First-principles data

Q: What does r2SCAN give for monoclinic FeIr5 (P2/m)?
A: The states at the Fermi level is 0.77 per eV per atom.

Task: estimate the r2SCAN result for orthorhombic cadmium titanium oxide (Pmc2_1).
Answer: hole mass (along b) 2.4 m_e, hole mass (along c) 3.9 m_e and hole mass (along a) 4.5 m_e

Q: What does r²SCAN+rVV10 give for RhS4 (P21/c)?
A: The unscreened plasma energy of free electrons is 2.44 eV, the least unscreened plasma energy over polarisations is 0.98 eV, the lowest plasmon is 1.17 eV, the width of clear window above plasmon is 0.00 eV, the sunlight absorbed by an opaque piece is 62 % and the daylight through a 10 nm film is 44 %.

Task: estimate the r2SCAN result for orthorhombic YAu2Si (Cmcm).
Answer: states at Fermi level with spin-orbit coupling 0.35 per eV per atom

Task: estimate the HSE06 result for orthorhombic BaEr2CoO5 (Immm) (remark: 4f levels left out).
Answer: computed least direct gap 3.22 eV

Task: estimate the r2SCAN result for orthorhombic LaNiHf2N4 (Cmcm).
Answer: plasma frequency 2.02 eV, rms Fermi velocity 2.88 ×10⁵ m/s, resistivity times mean free path 37.3 ×10⁻¹⁶ Ω m², lowest plasma frequency 1.17 eV, highest plasma frequency 2.41 eV and resistivity times mean free path along best axis 26.2 ×10⁻¹⁶ Ω m²

Task: estimate the r2SCAN result for rhombohedral NaCd2Zn2P3 (R-3m).
Answer: mean Bader basin volume (Na) 9.4 Å³, mean Bader basin volume (Cd) 20.5 Å³, mean Bader basin volume (Zn) 16.6 Å³ and mean Bader basin volume (P) 27.8 Å³

Task: estimate the r2SCAN result for hexagonal Ta2S3 (P6_322).
Answer: distance to the next valence band of its spin 0.00 eV

Q: What does r2SCAN give for RbReCl6 (R-3)?
A: The mean spins with what they induce (Re) is 1.98 μB.

Task: estimate the r²SCAN+rVV10 result for tetragonal ZrP2Se6 (P4_2/m).
Answer: nearest neighbours (P–Se) 2.17 Å and nearest neighbours (Zr–Se) 2.73 Å

Q: What does r2SCAN give for SrAl2 (Imma)?
A: The mean Bader basin volume (Sr) is 20.4 Å³ and the mean Bader basin volume (Al) is 27.4 Å³.

Task: estimate the r²SCAN+rVV10 result for orthorhombic Sn3SbTe2 (Immm).
Answer: formation energy -0.17 eV per atom

Q: What does r²SCAN+rVV10 shifted to the HSE06 gap give for orthorhombic ordered BaTe0.2Se0.8 (Immm)?
A: The refractive index at long wavelengths is 2.23, the electronic permittivity is 4.95, the refractive index at 589 nm is 2.38, the birefringence at long wavelengths is 0.003, the birefringence at 589 nm is 0.006 and the onset of direct absorption at 1 per μm is 2.76 eV.

Task: estimate the r²SCAN+rVV10 result for cubic Cs2KScAt6 (Fm-3m).
Answer: nearest neighbours (Sc–At) 2.96 Å, nearest neighbours (K–At) 3.33 Å and nearest neighbours (Cs–At) 4.45 Å

Task: estimate the r2SCAN result for monoclinic PtAg5 (Cm).
Answer: mean interband ε2 from 800 to 2500 nm 21

Task: estimate the r²SCAN+rVV10 result for rhombohedral CeNdOsI (R3m) (remark: 4f levels left out).
Answer: computed band gap 0.00 eV

Q: What does r2SCAN give for Ag5Sn3 (Cmcm)?
A: The width of hyperbolic range is 0.00 eV and the mean interband ε2 from 800 to 2500 nm is 67.

Task: estimate the r2SCAN result for tetragonal Co4PdGa5 (P4/mmm).
Answer: mean Bader charge (Co) -0.31 e, mean Bader charge (Pd) -0.55 e and mean Bader charge (Ga) 0.36 e

Task: estimate the r2SCAN result for tetragonal La2Rh4PtSb3 (P-4m2).
Answer: permittivity at 633 nm (ε1) -1.1 and permittivity at 633 nm (ε2) 16

Task: estimate the r²SCAN+U shifted to the HSE06 gap result for triclinic MgNb4VO12 (P1).
Answer: computed onset above band gap 0.07 eV, onset of direct absorption at 10 per μm 2.02 eV, direct absorption at 589 nm 12 per μm and efficiency of an ideal solar cell 0.5 μm thick by direct absorption 26.9 %

Q: What does r2SCAN give for monoclinic LaTiNbO6 (C2)?
A: The formation energy is -3.38 eV per atom.

Task: estimate the r2SCAN result for RbTlBeF4 (P21/m).
Answer: electron mass (at 12° from the normal to the ab plane) 0.59 m_e, electron mass (at 12° from a) 1.6 m_e and electron mass (along b) 2.3 m_e

Q: What does r²SCAN+rVV10 shifted to the HSE06 gap give for K2GeSe3 (C2/m)?
A: The computed onset above band gap is 0.45 eV, the onset of direct absorption at 10 per μm is 3.38 eV, the direct absorption at 589 nm is 0.00 per μm and the efficiency of an ideal solar cell 0.5 μm thick by direct absorption is 7.9 %.

Task: estimate the r2SCAN result for tetragonal Ti3Ni4Sb4 (I-42m).
Answer: mean Bader charge (Ti) 1.41 e, mean Bader charge (Ni) -0.75 e and mean Bader charge (Sb) -0.30 e